Computed values

Calculations on the (101) facet of tetragonal Cu2CaO4 (#88) with r2SCAN+U (remark: may be polar) yield a surface formation energy of 1.6 J/m^2.